{"formula": "FeSi-type RuSi", "sg": "P2₁3", "case": "Zn interstitial (Znᵢ)", "xc": "DD-RSH-CAM", "nearest-neighbour Zn–Si distance, charge state +2 [Å]": 2.15, "nearest-neighbour Zn–Si distance, charge state +1 [Å]": 2.15, "nearest-neighbour Zn–Si distance, charge state 0 [Å]": 2.16}